Simulation summary

Calculations on Co2NiSi6 in Cmcm with PET-OMat-S (machine-learned potential) yield an energy relative to the I4/mmm ordering of -2.914 meV atom⁻¹.